DFT results

[r²SCAN+rVV10] TaNbN2 [Cm]: DOS near E_F (about ±0.2 eV) = 0.234 states/eV per atom
[LDA] LiO8 [C2/m]: DOS near E_F (about ±0.2 eV) = 0.345 states/eV per atom
[r²SCAN] NaFeNb2O6 [P4/mmm, #123], 10 GPa (remark: doubtful: the cells may be in different spin or electronic states, so their differences needn't come from the stated change): DOS near E_F (about ±0.2 eV) = 0.438 states/eV per atom, spin polarisation in the vicinity of the Fermi level = -68.30 %, max. atomic spin moment m_s = 3.275 μB
[WC] TaHf3Si3Ge [Pm, #6] (remark: doubtful: the cells may differ in a second way, such as a distortion that only some of them made, so their differences needn't come from the stated change): DOS near E_F (about ±0.2 eV) = 0.388 states/eV per atom
[AM05] Cu2InAl3 [Fmm2], +0.75% shear strain between [001] and [010]: DOS near E_F (about ±0.2 eV) = 0.341 states/eV per atom, strain energy = 0.098 meV per atom, shear stress τ = 0.319 GPa
[SCAN] PdNiSi [F-43m]: DOS near E_F (about ±0.2 eV) = 0.578 states/eV per atom, mean Fermi speed = 7.067 10⁵ m/s
[LDA] RuNiCu [Fmm2, #42], 5 GPa: DOS near E_F (about ±0.2 eV) = 1.378 states/eV per atom, mean Fermi speed = 2.689 10⁵ m/s
[GGA-PBE] LaPdGa2 [Cmmm]: DOS near E_F (about ±0.2 eV) = 0.629 states/eV per atom
[GGA-PBE] Ag6SnSb [Pmm2, #25], biaxially strained by +2% in the (001) plane: DOS near E_F (about ±0.2 eV) = 0.266 states/eV per atom, avg. in-plane stress (+ = tension) = 1.678 GPa
[GGA-PBEsol] La2Sb [I4/mmm, #139]: DOS near E_F (about ±0.2 eV) = 1.331 states/eV per atom, G_Hill = 31.06 GPa, VRH Young's modulus = 78.89 GPa, stiffness matrix element C11 = 87.81 GPa, stiffness matrix element C12 = 39.19 GPa, stiffness matrix element C13 = 36.89 GPa
[PBE+D3] Cd2Au2O5 [P-3m1, #164]: DOS near E_F (about ±0.2 eV) = 0.559 states/eV per atom
[GGA-PBE] delta′-niobium(III) nitride: DOS near E_F (about ±0.2 eV) = 0.205 states/eV per atom, mean Fermi speed = 4.495 10⁵ m/s